rev-vdW-DF2 predicts that an ordered monolayer of the thiol C4H10S (R-SH → RS* + ½ H2, R = butyl) on unpassivated θ-TaN(0001), Ta-terminated (surface density 4.48 molecules per nm², 1 in each cell) has a number of gauche bonds in the tails of 0 per cell, a mean number of bonds to the surface of 3 per molecule and a mean bond length from the molecule's S to the surface's Ta of 2.55 Å.

HSE06 ΔSCF predicts that an O atom (bonded to 1 H at 0.97 Å and 3 Zr at 2.23 to 2.36 Å; bonded to the added H; 5.4 Å into the amorphous Hf0.5Zr0.5O2 from the interface) at interstitial H (charge +2; spin moment 1 μB; 5.0 Å into the amorphous Hf0.5Zr0.5O2 from the interface) in a stack of amorphous Hf0.5Zr0.5O2 on an amorphous SiO2 substrate (remark: atoms' shifts narrowly missed their lab check; one small model of the interface; the mean of any spin-split line) has a core-level O 1s binding-energy shift (relative to the mean line inside the amorphous Hf0.5Zr0.5O2 without the defect) of 2.14 eV.